DFT results

Q: What does r²SCAN give for nickeline (nickel arsenide) (keeping the MnAs lattice)?
A: The density of states within about 0.2 eV of the Fermi energy is 0.630 states/eV per atom, the average band velocity magnitude at E_F is 5.332 10⁵ m/s and the largest local magnetic moment (spin contribution) is 0.000 Bohr magnetons.

Task: estimate the GGA-PBEsol result for PdAu4Ag in P-6m2 (under 3 GPa pressure).
Answer: average volume per atom 16.7 Å³/atom